Calculated properties

r²SCAN (VASP) run on silicon carbide in No. 186, substitutional Ge on the C site at the (6,2) double Shockley stacking fault on the (0001) plane, 4H stacking, Zhdanov indices ordered towards the Si face, total charge 0 e finished: net atomic charge of Ge from Bader analysis, site nearest the fault plane = -1.9 e, closest germanium–silicon contact at the position nearest the plane of the fault = 2.159 Å, off-center displacement of Ge at the site closest to the fault plane = 0.01 Å, germanium Bader net charge away from the fault (bulk-like site) = -1.9 e, shortest nearest-neighbour distance d(Ge–Si) at a site remote from the fault = 2.163 Å, Ge off-site displacement (far from the fault plane) = 0.02 Å